One CH4 molecule in PSG with a cation fraction P/(P + Si) of 1/9 (model Si32P4O74) was studied in transition-state theory on r2SCAN on r2SCAN+rVV10 geometries (remark: not checked against measurements; the glass is a bond-switching model; uncertain by an order of magnitude or more; a real film may be far more permeable; in some cells the gas only turns or shifts at the saddle, or counted from a lower form of the glass, or one of the path's saddles is unconfirmed, so the barrier may be too low), where its log10 P (P in mol m⁻¹ s⁻¹ Pa⁻¹, dilute gas, 25 °C, median of 5 cells) equals -42.9, its log10 P (P in mol m⁻¹ s⁻¹ Pa⁻¹, dilute gas, 200 °C, median of 5 cells) equals -32.8, its log10 P (P in mol m⁻¹ s⁻¹ Pa⁻¹, dilute gas, 400 °C, median of 5 cells) equals -27.6 and its log10 P (P in mol m⁻¹ s⁻¹ Pa⁻¹, dilute gas, 900 °C, median of 5 cells) equals -22.2. One H2O molecule in ordinary-density a-SiO2 constructed with a bond-switching algorithm was studied in transition-state theory on PBE0-D3(BJ) on r2SCAN+rVV10 geometries (remark: not checked against measurements; the glass is a bond-switching model; may hold only below about 10^4 Pa; uncertain by an order of magnitude or more; a real film may be far more permeable; in some cells a lower path may be missing), where its log10 P (P in mol m⁻¹ s⁻¹ Pa⁻¹, dilute gas, 25 °C, median of 5 cells) equals -19.9. Within transition-state theory on r2SCAN+rVV10, one HF molecule in a-SiOCN containing 11 at.% H (Si40O40N18C10H14 cell) (single-cell bottleneck in a ring containing 7 silicon, 2 nitrogen and 5 oxygen atoms, center-to-nearest-atom distance 1.57 Å in the pristine glass, closest approach 1.43 Å between H and O) (remark: not checked against measurements; the glass is a bond-switching model; may hold only below about 10^0 Pa; for the intact gas, which may also react with the glass; uncertain by an order of magnitude or more; a real film may be far more permeable) is found to have a base-10 logarithm of the gas permeability of that cell in mol/(m·s·Pa) at 25 °C in the dilute limit of -30.0. Within transition-state theory on r2SCAN+rVV10, one CO molecule in Si4O5N2 with an amorphous structure (single-cell bottleneck in a ring containing 7 silicon, 3 nitrogen and 4 oxygen atoms, center-to-nearest-atom distance 2.12 Å in the pristine glass, closest approach 2.42 Å between C and O) (remark: not checked against measurements; a learned potential made the glass; for the intact gas, which may also react with the glass; uncertain by an order of magnitude or more; a real film may be far more permeable) is found to have a base-10 logarithm of the gas permeability of that cell in mol/(m·s·Pa) at 25 °C in the dilute limit of -50.7, a base-10 logarithm of the gas permeability of that cell in mol/(m·s·Pa) at 200 °C in the dilute limit of -37.8, a base-10 logarithm of the gas permeability of that cell in mol/(m·s·Pa) at 400 °C in the dilute limit of -31.3 and a base-10 logarithm of the gas permeability of that cell in mol/(m·s·Pa) at 900 °C in the dilute limit of -24.5. Within transition-state theory on rev-vdW-DF2 on r2SCAN+rVV10 geometries, one CO molecule in organosilicate glass (SiCOH) with two methyl groups to three Si (modelled as Si27C18O45H54) (remark: not checked against measurements; the glass is a bond-switching model; uncertain by an order of magnitude or more; a real film may be far more permeable; in some cells a lower path may be missing, or the top is approximate, as no saddle converged, or one of the path's saddles is unconfirmed, so the barrier may be too low) is found to have a log10 P (P in mol m⁻¹ s⁻¹ Pa⁻¹, dilute gas, 25 °C, median of 5 cells) of -19.5, a log10 P (P in mol m⁻¹ s⁻¹ Pa⁻¹, dilute gas, 200 °C, median of 5 cells) of -17.7 and a log10 P (P in mol m⁻¹ s⁻¹ Pa⁻¹, dilute gas, 400 °C, median of 5 cells) of -16.8. One CH4 molecule in organosilica glass (SiCOH) with equimolar CH3 and Si (model composition Si22C22O33H66) (at the bottleneck of one simulation cell, centered 1.67 Å from the nearest atom of the unperturbed glass, shortest guest–host contact H···H 2.10 Å) was studied in transition-state theory on r2SCAN+rVV10 (remark: not checked against measurements; the glass is a bond-switching model; uncertain by an order of magnitude or more; a real film may be far more permeable), where its base-10 logarithm of the gas permeability of that cell in mol/(m·s·Pa) at 25 °C in the dilute limit equals -19.6, its base-10 logarithm of the gas permeability of that cell in mol/(m·s·Pa) at 200 °C in the dilute limit equals -17.6 and its base-10 logarithm of the gas permeability of that cell in mol/(m·s·Pa) at 400 °C in the dilute limit equals -16.5. One Kr atom in amorphous SiOC (9 at.% C, no H, modeled as Si42C10O64) was studied in transition-state theory on rev-vdW-DF2 on r2SCAN+rVV10 geometries (remark: not checked against measurements; the glass is a bond-switching model; uncertain by an order of magnitude or more; a real film may be far more permeable), where its log10 P (P in mol m⁻¹ s⁻¹ Pa⁻¹, dilute gas, 200 °C, median of 5 cells) equals -30.5, its log10 P (P in mol m⁻¹ s⁻¹ Pa⁻¹, dilute gas, 400 °C, median of 5 cells) equals -25.7 and its log10 P (P in mol m⁻¹ s⁻¹ Pa⁻¹, dilute gas, 900 °C, median of 5 cells) equals -20.8. Within transition-state theory on rev-vdW-DF2 on r2SCAN+rVV10 geometries, one CO2 molecule in amorphous SiBCN with 8% H (modelled as Si28B24N54C8H10) (remark: not checked against measurements; the glass is a bond-switching model; may hold only below about 10^3 Pa; for the intact gas, which may also react with the glass; may be too low, as a cell with no path isn't counted; uncertain by an order of magnitude or more; a real film may be far more permeable; in some cells the gas reacts beyond the saddle) is found to have a log10 P (P in mol m⁻¹ s⁻¹ Pa⁻¹, dilute gas, 25 °C, median of 3 cells) of -32.5. One NO molecule in hydrogenated amorphous carbon (a-C:H) with 36% H (modelled as C96H54) was studied in transition-state theory on PBE0-D3(BJ) on r2SCAN+rVV10 geometries (remark: not checked against measurements; the glass is a bond-switching model; the search can miss sites where the gas takes an electron or reacts; uncertain by an order of magnitude or more; a real film may be far more permeable; in some cells a lower path may be missing, or the barrier is only a lower bound for its path, or the gas reacts beyond the saddle), where its log10 P (P in mol m⁻¹ s⁻¹ Pa⁻¹, dilute gas, 200 °C, median of 5 cells) equals -30.8 and its log10 P (P in mol m⁻¹ s⁻¹ Pa⁻¹, dilute gas, 400 °C, median of 5 cells) equals -26.2. One HCl molecule in OSG (SiCOH) with a Si-CH2-Si to Si-O-Si ratio of 1:3 (Si32C16O48H32 cell) (single-cell bottleneck in a ring containing 9 silicon, 3 carbon and 6 oxygen atoms, center-to-nearest-atom distance 2.11 Å in the pristine glass, closest approach 1.87 Å between H and O) was studied in transition-state theory on r2SCAN+rVV10 (remark: not checked against measurements; the glass is a bond-switching model; the top is approximate, as no saddle converged; uncertain by an order of magnitude or more; a real film may be far more permeable), where its base-10 logarithm of the gas permeability of that cell in mol/(m·s·Pa) at 200 °C in the dilute limit equals -22.2 and its base-10 logarithm of the gas permeability of that cell in mol/(m·s·Pa) at 400 °C in the dilute limit equals -20.0. One H2 molecule in B-doped silica glass with B/Si = 4/15 (simulated as Si30B8O72) (one amorphous cell, at its Si8O8 ring bottleneck, nearest atom 2.09 Å from the center in the gas-free matrix, minimum penetrant–matrix distance H–O 2.41 Å) was studied in transition-state theory on r2SCAN+rVV10 (remark: not checked against measurements; the glass is a bond-switching model; uncertain by an order of magnitude or more; a real film may be far more permeable), where its base-10 logarithm of the gas permeability of that cell in mol/(m·s·Pa) at 25 °C in the dilute limit equals -18.1, its base-10 logarithm of the gas permeability of that cell in mol/(m·s·Pa) at 200 °C in the dilute limit equals -16.0, its base-10 logarithm of the gas permeability of that cell in mol/(m·s·Pa) at 400 °C in the dilute limit equals -14.8 and its base-10 logarithm of the gas permeability of that cell in mol/(m·s·Pa) at 900 °C in the dilute limit equals -13.6. One HF molecule in Si44N62H26 supercell representing amorphous SiN:H with 20 at% H was studied in transition-state theory on r2SCAN+rVV10 (remark: not checked against measurements; the glass is a bond-switching model; may hold only below about 10^-1 Pa; for the intact gas, which may also react with the glass; may be too low, as a cell with no path isn't counted; uncertain by an order of magnitude or more; a real film may be far more permeable; in some cells one of the path's saddles is unconfirmed, so the barrier may be too low), where its log10 P (P in mol m⁻¹ s⁻¹ Pa⁻¹, dilute gas, 25 °C, median of 3 cells) equals -18.8. One H2 molecule in GeS2 with an amorphous structure (one amorphous cell, at the diffusion path's bottleneck, nearest atom 2.27 Å from its center in the gas-free matrix, minimum penetrant–matrix distance H–S 2.56 Å) was studied in transition-state theory on r2SCAN+rVV10 (remark: not checked against measurements; a learned potential made the glass; the top is approximate, as no saddle converged; uncertain by an order of magnitude or more; a real film may be far more permeable), where its base-10 logarithm of the gas permeability of that cell in mol/(m·s·Pa) at 25 °C in the dilute limit equals -18.9, its base-10 logarithm of the gas permeability of that cell in mol/(m·s·Pa) at 200 °C in the dilute limit equals -16.6 and its base-10 logarithm of the gas permeability of that cell in mol/(m·s·Pa) at 400 °C in the dilute limit equals -15.3. One Cl2 molecule in Si36F8O68 model of FSG (SiOF) containing 7 atom % F (one amorphous cell, at its Si11O11 ring bottleneck, nearest atom 2.14 Å from the center in the gas-free matrix, minimum penetrant–matrix distance Cl–O 2.73 Å) was studied in transition-state theory on r2SCAN+rVV10 (remark: not checked against measurements; the glass is a bond-switching model; may hold only below about 10^4 Pa; uncertain by an order of magnitude or more; a real film may be far more permeable), where its base-10 logarithm of the gas permeability of that cell in mol/(m·s·Pa) at 25 °C in the dilute limit equals -40.2. Within transition-state theory on r2SCAN+rVV10, one triplet O2 molecule in Si2N2O with an amorphous structure (one cell's permeation bottleneck, inside a 5 Si/4 N/1 O ring, center 1.9 Å from the nearest original glass atom position, tightest contact 2.20 Å from O to O) (remark: not checked against measurements; a learned potential made the glass; the search can miss sites where the gas takes an electron or reacts; for the intact gas, which may also react with the glass; the gas is partly an ion, which semilocal DFT favours; uncertain by an order of magnitude or more; a real film may be far more permeable) is found to have a base-10 logarithm of the gas permeability of that cell in mol/(m·s·Pa) at 25 °C in the dilute limit of -78.1, a base-10 logarithm of the gas permeability of that cell in mol/(m·s·Pa) at 200 °C in the dilute limit of -55.1, a base-10 logarithm of the gas permeability of that cell in mol/(m·s·Pa) at 400 °C in the dilute limit of -43.4 and a base-10 logarithm of the gas permeability of that cell in mol/(m·s·Pa) at 900 °C in the dilute limit of -31.5. One H2O molecule in borophosphosilicate glass with three B and two P to 14 Si (modelled as Si28B6P4O75) (at one cell's bottleneck, in a ring of 8 Si, 2 B, 1 P and 11 O atoms, centred 2.04 Å from the nearest atom of the undisturbed glass, closest contact H to O 1.58 Å) was studied in transition-state theory on r2SCAN+rVV10 (remark: not checked against measurements; the glass is a bond-switching model; a lower path may be missing; uncertain by an order of magnitude or more; a real film may be far more permeable), where its base-10 logarithm of the gas permeability of that cell in mol/(m·s·Pa) at 200 °C in the dilute limit equals -18.5, its base-10 logarithm of the gas permeability of that cell in mol/(m·s·Pa) at 400 °C in the dilute limit equals -17.8 and its base-10 logarithm of the gas permeability of that cell in mol/(m·s·Pa) at 900 °C in the dilute limit equals -16.8. Within transition-state theory on r2SCAN on r2SCAN+rVV10 geometries, one HF molecule in hydrogenated amorphous silicon carbide (SiC:H) with 42% H (modelled as Si40C44H60) (remark: not checked against measurements; the glass is a bond-switching model; may hold only below about 10^4 Pa; uncertain by an order of magnitude or more; a real film may be far more permeable) is found to have a log10 P (P in mol m⁻¹ s⁻¹ Pa⁻¹, dilute gas, 25 °C, median of 5 cells) of -29.6. Within transition-state theory on r2SCAN+rVV10, one He atom in amorphous AlN (at one cell's bottleneck, in a ring of 4 Al and 4 N atoms, centred 1.69 Å from the nearest atom of the undisturbed glass, closest contact He to Al 1.82 Å) (remark: not checked against measurements; a learned potential made the glass; uncertain by an order of magnitude or more; a real film may be far more permeable) is found to have a base-10 logarithm of the gas permeability of that cell in mol/(m·s·Pa) at 25 °C in the dilute limit of -51.4, a base-10 logarithm of the gas permeability of that cell in mol/(m·s·Pa) at 200 °C in the dilute limit of -37.4 and a base-10 logarithm of the gas permeability of that cell in mol/(m·s·Pa) at 400 °C in the dilute limit of -30.3. Within transition-state theory on r2SCAN+rVV10, one H2O molecule in Si30C10O55H30 model of organosilicate glass (SiCOH) with a methyl-to-silicon ratio of 1:3 (one amorphous cell, at the diffusion path's bottleneck, nearest atom 1.13 Å from its center in the gas-free matrix, minimum penetrant–matrix distance H–O 1.84 Å) (remark: not checked against measurements; the glass is a bond-switching model; may hold only below about 10^4 Pa; uncertain by an order of magnitude or more; a real film may be far more permeable) is found to have a base-10 logarithm of the gas permeability of that cell in mol/(m·s·Pa) at 25 °C in the dilute limit of -17.9. Within transition-state theory on r2SCAN+rVV10, one Ar atom in amorphous Si40O70 cell representing SiOₓ at x = 1.75 (one amorphous cell, at its Si7O7 ring bottleneck, nearest atom 1.89 Å from the center in the gas-free matrix, minimum penetrant–matrix distance Ar–O 2.57 Å) (remark: not checked against measurements; the glass is a bond-switching model; may hold only below about 10^5 Pa; uncertain by an order of magnitude or more; a real film may be far more permeable) is found to have a base-10 logarithm of the gas permeability of that cell in mol/(m·s·Pa) at 25 °C in the dilute limit of -39.9. One He atom in Al2O3 with an amorphous structure (one amorphous cell, at its Al6O6 ring bottleneck, nearest atom 1.7 Å from the center in the gas-free matrix, minimum penetrant–matrix distance He–O 2.06 Å) was studied in transition-state theory on r2SCAN+rVV10 (remark: not checked against measurements; a learned potential made the glass; uncertain by an order of magnitude or more; a real film may be far more permeable), where its base-10 logarithm of the gas permeability of that cell in mol/(m·s·Pa) at 25 °C in the dilute limit equals -37.5, its base-10 logarithm of the gas permeability of that cell in mol/(m·s·Pa) at 200 °C in the dilute limit equals -28.5 and its base-10 logarithm of the gas permeability of that cell in mol/(m·s·Pa) at 400 °C in the dilute limit equals -24.0. Within transition-state theory on rev-vdW-DF2 on r2SCAN+rVV10 geometries, one H2 molecule in Si3N4 with an amorphous structure (remark: not checked against measurements; a learned potential made the glass; for the intact gas, which may also react with the glass; uncertain by an order of magnitude or more; a real film may be far more permeable; in some cells the gas reacts beyond the saddle) is found to have a log10 P (P in mol m⁻¹ s⁻¹ Pa⁻¹, dilute gas, 25 °C, median of 5 cells) of -62.7, a log10 P (P in mol m⁻¹ s⁻¹ Pa⁻¹, dilute gas, 200 °C, median of 5 cells) of -44.5, a log10 P (P in mol m⁻¹ s⁻¹ Pa⁻¹, dilute gas, 400 °C, median of 5 cells) of -35.3 and a log10 P (P in mol m⁻¹ s⁻¹ Pa⁻¹, dilute gas, 900 °C, median of 5 cells) of -26.0. One H2 molecule in amorphous Si44O66 cell representing SiOₓ at x = 1.5 was studied in transition-state theory on r2SCAN+rVV10 (remark: not checked against measurements; the glass is a bond-switching model; uncertain by an order of magnitude or more; a real film may be far more permeable), where its log10 P (P in mol m⁻¹ s⁻¹ Pa⁻¹, dilute gas, 25 °C, median of 5 cells) equals -19.3, its log10 P (P in mol m⁻¹ s⁻¹ Pa⁻¹, dilute gas, 200 °C, median of 5 cells) equals -16.9, its log10 P (P in mol m⁻¹ s⁻¹ Pa⁻¹, dilute gas, 400 °C, median of 5 cells) equals -15.7 and its log10 P (P in mol m⁻¹ s⁻¹ Pa⁻¹, dilute gas, 900 °C, median of 5 cells) equals -14.3. Within transition-state theory on r2SCAN+rVV10, one Ne atom in silicon (amorphous, hydrogenated, 10 at.% H, cell formula H12Si108) (at the bottleneck of a single glass model, 8-ring of Si atoms, centered 1.15 Å from the nearest atom of the undeformed glass, closest gas–glass pair Ne–H at 2.02 Å) (remark: not checked against measurements; a learned potential made the glass; the top is approximate, as no saddle converged; uncertain by an order of magnitude or more; a real film may be far more permeable) is found to have a base-10 logarithm of the gas permeability of that cell in mol/(m·s·Pa) at 25 °C in the dilute limit of -51.0, a base-10 logarithm of the gas permeability of that cell in mol/(m·s·Pa) at 200 °C in the dilute limit of -37.4 and a base-10 logarithm of the gas permeability of that cell in mol/(m·s·Pa) at 400 °C in the dilute limit of -30.5. Within transition-state theory on r2SCAN+rVV10, one N2 molecule in HfSiO4 with an amorphous structure (single-cell bottleneck in a ring containing 1 hafnium, 5 silicon and 6 oxygen atoms, center-to-nearest-atom distance 1.87 Å in the pristine glass, closest approach 2.42 Å between N and O) (remark: not checked against measurements; a learned potential made the glass; uncertain by an order of magnitude or more; a real film may be far more permeable) is found to have a base-10 logarithm of the gas permeability of that cell in mol/(m·s·Pa) at 25 °C in the dilute limit of -46.1, a base-10 logarithm of the gas permeability of that cell in mol/(m·s·Pa) at 200 °C in the dilute limit of -34.7, a base-10 logarithm of the gas permeability of that cell in mol/(m·s·Pa) at 400 °C in the dilute limit of -28.9 and a base-10 logarithm of the gas permeability of that cell in mol/(m·s·Pa) at 900 °C in the dilute limit of -22.9. Within transition-state theory on r2SCAN+rVV10, one H2O molecule in Ta2O5 with an amorphous structure (one amorphous cell, at the diffusion path's bottleneck, nearest atom 1.58 Å from its center in the gas-free matrix, minimum penetrant–matrix distance H–O 1.45 Å) (remark: not checked against measurements; a learned potential made the glass; bonds of the glass change; may hold only below about 10^-4 Pa; for the intact gas, which may also react with the glass; the gas reacts beyond the saddle; one of the path's saddles is unconfirmed, so the barrier may be too low; a lower path may be missing; uncertain by an order of magnitude or more; a real film may be far more permeable) is found to have a base-10 logarithm of the gas permeability of that cell in mol/(m·s·Pa) at 25 °C in the dilute limit of -42.9.